DFT results

Calculations on intact adsorbed Zr(NMe2)4 on Si(100)-(2×1), with one OH and one H on each dimer, and every OH on the same side of the row (coverage 0.85 per nm²) with r²SCAN on r²SCAN+rVV10 geometries (remark: at best metastable, as a reacted form is lower) yield a ΔE_vac (adsorbate-covered minus adsorbate-free surface) of -0.14 eV.
With r²SCAN on r²SCAN+rVV10 geometries, we obtain for intact adsorbed MoOCl4 on SiO₂ (amorphous, 4.1 surface OH per nm²) (areal coverage of 0.69 per square nanometer) (remark: one small patch, and a learned potential made the glass; the surface is metastable, as it has a lower form) a ΔE_vac (adsorbate-covered minus adsorbate-free surface) of 0.29 eV.
With r²SCAN on r²SCAN+rVV10 geometries, we obtain for intact adsorbed Sn(NMe2)4 on amorphous Si₃N₄ surface with 4.3 NH₂ and 4.3 NH groups per nm² (areal coverage of 0.86 per square nanometer) (remark: one small patch, and a learned potential made the glass; the surface is metastable, as it has a lower form; partly dissociated, with a bond stretched by over 18%; a bond of the surface opens) a ΔE_vac (adsorbate-covered minus adsorbate-free surface) of -0.10 eV.
With r²SCAN on r²SCAN+rVV10 geometries, we obtain for intact adsorbed TaCl5 on clean α-Al₂O₃(0001) surface (areal coverage of 0.73 per square nanometer) a ΔE_vac (adsorbate-covered minus adsorbate-free surface) of 0.87 eV.
Calculations on reacted SiMe3Cl (split into C3H9Si (on O) and Cl (on Hf)) on hydroxylated (-111) face of monoclinic-phase HfO₂ bearing 2.3 terminal and 2.3 bridging OH groups per square nanometer (areal coverage of 0.76 per square nanometer) with r²SCAN on r²SCAN+rVV10 geometries (remark: other products may be lower) yield a ΔE_vac (adsorbate-covered minus adsorbate-free surface) of -0.33 eV.
Calculations on reacted F2 (split into F (on Ga and Zn) and F (on Zn)) on bare amorphous InGaZnO4 (coverage 0.86 per nm²) with r²SCAN on r²SCAN+rVV10 geometries (remark: one small patch, and a learned potential made the glass; other products may be lower) yield a ΔE_vac (adsorbate-covered minus adsorbate-free surface) of 0.12 eV.